Calculated properties

* Si (space group Fd-3m), ordered alloy with N substituting for 1 of 16 Si atoms, charge-neutral Si15N cell with R3m symmetry: RPBE mean lattice constant a (of the host's cell) 5.406 Å, mean cell angle α (of the host's cell) 88.54 degrees, mean cell angle β (of the host's cell) 88.54 degrees, mean cell angle γ (of the host's cell) 88.54 degrees
* a-InZnO (In:Zn = 1:1), In atom (bonded to 4 O; to 5 O without the defect; 2.94 Å from the defect) at interstitial H (charge -1; as H on metal; nearest metals In at 1.8 Å, In at 2.7 Å, Zn at 2.9 Å, In at 2.9 Å and Zn at 3.5 Å): r²SCAN (remark: not checked against measurements; a learned potential made the glass; the structure isn't a minimum in HSE06; usually not the lowest form at this charge; without the cell's charged background, about 0.2 eV higher per unit of positive charge; with the core hole its sign may differ) initial-state In 1s binding-energy shift (relative to its element's mean in the defect-free film) -0.08 eV, initial-state In 1s binding-energy shift (relative to the same atom without the defect) -0.07 eV
* NbAl3 (space group I4/mmm), D0₂₂, shear (110)/[1-11], all other stress components relaxed: PBEsol (remark: not checked against measurements) engineering shear strain at the peak stress 21 %
* gas-phase In(C2H5)2(CH3)···Zn(C2H5)2 adduct formed prior to ligand exchange to In(C2H5)3 and Zn(C2H5)(CH3), in the singlet electronic state: ωB97X-D3(BJ) Zn-C distance (bond that the reaction forms) 3.00 Å, Zn-C Mayer bond order (bond that the reaction forms) 0.07
* reaction Al(CH3CH(CH2)CH3)3I* → Al(CH3CH(CH2)CH3)2I* + CH3CH(CH2)CH3* on Al/Cu-terminated η2-CuAl(001) (axes b < c < a): r2SCAN+rVV10//rev-vdW-DF2 (remark: this method puts whole depositions too far uphill) reaction energy (each species adsorbed separately) -0.90 eV
* amorphous InGaZnO4 surface model (OH coverage = 6.9 nm⁻²), band of the rock of CH3 bonded to Al (the lower in wavenumber of 2 such; 2 modes per cell) at the reacting site before the step O-H* + O-AlMe2* → (O)2AlMe* + CH4 (earlier: AlMe3 monomer binds at O-H and loses Me as CH4), simulation cell of 1.2 nm²: rev-vdW-DF2 (remark: not checked against measurements; one small patch, and a learned potential made the glass) infrared intensity (per cell, field normal to the surface) 5.1 km/mol
* a-InGaO (In:Ga = 2:1), nearest metal to an H on metal at interstitial H (charge -1): r²SCAN (remark: such values missed their lab check, which had only other elements; a learned potential made the glass; some sites include a lasting rearrangement of the glass; most sites probably have a lower form) size of the quadrupole coupling C_Q of ¹¹⁵In (mean over the 3 sites where it's bonded to 6 O and 1 H) 275 MHz
* ordered Hf0.5Zr0.5O2 (space group Pc), (Al_Hf + C_O) complex, polar orthorhombic phase, Hf and Zr in alternate (001) planes, charge 0, spin 1/2, on the O site with 2 Hf and 1 Zr at a mean 2.11 Å, about C1 symmetry, nucleus: Zr with 7 O at 2.03 to 2.78 Å and 1 C at 2.31 Å, 2.31 Å from the atom with the most spin: HSE06 (remark: the isotropic part lacks core polarization) axial ⁹¹Zr hyperfine coupling b (A∥ = a + 2b) -0.70 MHz
* a single W adatom at an A step (with a square microfacet) of Rh(111): transition-state theory on RPBE with PBEsol's prefactor (remark: the same calculation in r2SCAN+rVV10 missed its lab check on barriers; the adatom is metastable, as it's lower once it enters or rearranges the surface) rate per path of hopping along the step's foot (25 °C) 0.010 s⁻¹, rate per path of hopping along the step's foot (100 °C) 8.2 s⁻¹, rate per path of hopping along the step's foot (250 °C) 17000 s⁻¹, rate per path of hopping along the step's foot (400 °C) 1.2e+06 s⁻¹
* aqueous-phase H2O2 oxidation of the SiF3-SiH2SiH3 cluster model of Si at its Si-Si bond, reactants plus 3 explicit H2O, etchant conc. 1 M, multistep oxidative route: r2SCAN-D4/SMD//B3LYP-D4 (remark: this method missed its lab check; in ωB97M-V/SMD it lies below a neighboring minimum, so is no barrier from that side) Gibbs energy of the second transition state relative to the separated reactants (H transfer, 25 °C) 15.2 kJ/mol
* Ga vacancy with added 2 H near the interface of SiO2 on the polar faces of GaN, interface 1 (SiO2 on Ga-polar GaN(0001)), 3.3 Å into the GaN: TASK (remark: one site in one model; the same calculation in HSE06 missed its lab check) transition level above valence band of GaN (0/-1) 0.16 eV
* the reaction CH3CH(CH3)OH* → CH3CH(CH3)O* + H* on Ru(0001) precovered with 4.9 C2H5 per nm², 1.02 nm² cell: harmonic transition-state theory on optB88-vdW//rev-vdW-DF2 (remark: the same calculation in rev-vdW-DF2 missed its lab check on clean surfaces' barriers; the layer has a lower arrangement that the search missed; the search may have missed a lower arrangement of the layer; any barrier to entering the layer is left out; may be too fast, as any rise to the separated fragments isn't counted) log10 of the reaction probability per collision from the gas (300 °C, if the layer doesn't block it) -2.8
* rearranged form of bare β-Si3N4(0001), one impact of a neutral 5 eV O atom, incident along the normal, on a line that passes 1.78 Å from N 0.8 Å below the top and 0.46 Å from Si 1.9 Å below the top, slab at 0 K, depths below the host's highest atom, negative above it: r2SCAN molecular dynamics (remark: the total energy wasn't well conserved; one trajectory, not a mean) kinetic energy of the projectile (at 54.7 fs) 1.72 eV, kinetic energy of the projectile (at 68.2 fs) 1.88 eV, kinetic energy of the projectile (at 82.1 fs) 1.30 eV, kinetic energy of the projectile (at 103.3 fs) 0.86 eV, kinetic energy of the projectile (at 165 fs) 0.07 eV, kinetic energy of the projectile (at 207.1 fs) 0.02 eV
* CuAu-ordered Ga0.5Al0.5As, point defect Mn_i, alloy with ordered site occupancies: DD-RSH-CAM (remark: a lower state may be missing; a less sure level; this method missed its lab check on levels) zero phonon line (hole capture at charge +1) 1.64 eV, relaxation energy (hole capture at charge +1) 0.60 eV, mean phonon energy (hole capture at charge +1) 21 meV, lower bound on the Huang Rhys factor (hole capture at charge +1) 28.7, classical barrier to nonradiative capture (hole capture at charge +1) 0.46 eV, emission peak if radiative (hole capture at charge +1) 1.04 eV
* OH-terminated m-HfO2(001) (7.6 bridging OH nm⁻²), F atom (bonded to Hf of the surface; F-surface Hf 1.99 Å) of reacted NF3 (split into NO (with O from the slab, on O) and 3 × F (on Hf)), adsorbed at a surface density of 0.95 × 10¹⁴ per cm²: PBEsol ΔSCF on r2SCAN+rVV10 geometries (remark: not checked against measurements; other products may be lower) core-level F 1s binding-energy shift (relative to F bonded to N in gaseous NF3) -5.66 eV
* gas-phase dissociative electron attachment e⁻ + CrCp(OH) → CrCp + OH⁻: CCSD(T)//ωB97X-D3(BJ) (remark: not checked against measurements) thermochemical threshold energy at 0 K 2.92 eV
* short-circuited TiN(111)/Al0.67Sc0.33N(0001)/TiN(111) capacitor with a wurtzite film and Ti-terminated electrodes, 8 cation planes thick, ordered alloy with zigzag chains of the rarer cation, rock-salt TiN strained to fit the film, abrupt single-domain model, with 1 N removed and 1 O added for each outermost cation at its top interface, polarized away from the top interface: r2SCAN+rVV10 (remark: not checked against measurements; the electrode is strained by up to 5.6%) out-of-plane electric field in the film (negative if it opposes the polarization) 4.0 MV/cm
* (100) facet of LiF, ligand transfer F* + TaCl5 → Cl* + TaFCl4, which hands Cl to a top Li atom (originally bonded to 5 F), cell area 1.18 nm²: r2SCAN+rVV10 (remark: not checked against measurements) adsorption energy before reaction (negative if bound) -1.40 eV, reaction energy (from the separated reactants to the separated products) -0.02 eV, reaction energy (from the separated reactants to the adsorbed products, before desorption) -1.19 eV, desorption energy of the gaseous product 1.18 eV
* clean monoclinic ZrO2(001), ordered monolayer of the alcohol C8H18O (R-OH → RO* + H*, R = octyl, H* on a surface anion): optB88-vdW on rev-vdW-DF2 geometries (remark: not checked against measurements; the surface may rebuild to a lower form; a small difference, which magnifies errors) reaction energy per added molecule (on going from 2.48 to 3.73 per nm², negative if favourable) -2.9 eV
* clean (110) surface of GaAs, Al atom (bonded to 3 C, and to As of the surface) of intact adsorbed AlEt3, adsorbed at a surface density of 0.74 × 10¹⁴ per cm²: PBEsol ΔSCF on r2SCAN+rVV10 geometries (remark: its lab check passed, but had no case like this; partly dissociated, with a bond stretched by over 18%; its calibration, in a metal, may not carry over) core-level Al 2p3/2 binding energy (from the vacuum level of the adsorbate-free surface, calibrated to one measured line) 77.99 eV
* Si-Si bond cleavage in SiH2(SiH3)-SiH3 (a cluster model of silicon) by OH⁻ in aqueous solution, extra explicit waters: 6, etchant: 1 M, mechanism: associative: ωB97M-V/SMD//B3LYP-D4 (remark: this method missed its lab check) electronic energy of the product complex relative to the separated reactants -120.3 kJ/mol
* the gas-phase protolysis Ru(EtCp)(dmpd) + HCOOH → Ru(HCOO)(dmpd) + EtCpH, EtCpH: 1-ethylcyclopentadiene, dmpd: 2,4-dimethylpentadienyl: transition-state theory with Eckart tunneling on PW6B95-D3(BJ)//ωB97X-D3(BJ) (remark: the same calculation in ωB97M-V missed its lab check on rates) log10 of the rate constant in cm³ molecule⁻¹ s⁻¹ (100 °C, high-pressure limit) -36.1, log10 of the rate constant in cm³ molecule⁻¹ s⁻¹ (200 °C, high-pressure limit) -31.6, log10 of the rate constant in cm³ molecule⁻¹ s⁻¹ (300 °C, high-pressure limit) -28.6, log10 of the rate constant in cm³ molecule⁻¹ s⁻¹ (400 °C, high-pressure limit) -26.5
* chlorine substituting for oxygen in amorphous indium zinc oxide with In:Zn = 5:1, mean across sites, EF at CBM, reservoirs ½Cl2 and ½O2: HSE06 (remark: a learned potential made the glass; not checked against measurements; some sites trap no further electrons) formation energy (charge +1) 0.71 eV
* reaction Ir(cod)(Cp)* → Ir(cyclo[CCHCHCHCH])(cod)* + H* on Ir(111) precovered with 7.4 O per nm², 1.61 nm² cell, cod: 1,5-cyclooctadiene: harmonic transition-state theory on RPBE//rev-vdW-DF2 (remark: the barrier may be too high, as the path starts above the reactants' lowest state; any barrier to entering the layer is left out; may be too fast, as any rise to the separated fragments isn't counted) log10 of the reaction probability per collision from the gas (300 °C, if the layer doesn't block it) -16.7